- sodium manganese gallium oxide NaMnGa2O5 (space group C2/m, no. 12), double counting: following, kelvin: 600: PBEsol+DMFT at 600 K, paramagnetic calculated energy gap of the paramagnetic state from dynamical mean-field theory 2.8 eV, largest long-time local moment (z component, paramagnetic DMFT) 3.9 μB, largest equal-time local moment ⟨m_z²⟩^(1/2) from dynamical mean-field theory (DMFT) 4.00 μB
- potassium indium sulfide KIn4S5 (space group C2/m, no. 12): r2SCAN atomic volume 25.6 Å³ per atom
- GaOsO4 (space group P-421m): r2SCAN calculated Eg 0.20 eV
- Zn2SeS (space group I-42d): HSEsol calculated Eg^dir 2.77 eV, D_calc 4.84 g/cm³, decomposition energy (negative if stable) 6 meV/atom